Computed values

* In4GaPb5 in #123: DFT-PBEsol volume 27.1 Å³/atom
* Li3BiTe in #129: r²SCAN+rVV10 volume 23.4 Å³/atom
* ScIr3H in Pm-3m: DFT-r2SCAN volume 12.5 Å³/atom
* Li2BaMg4 in I4/mmm: DFT-r2SCAN volume 27.7 Å³/atom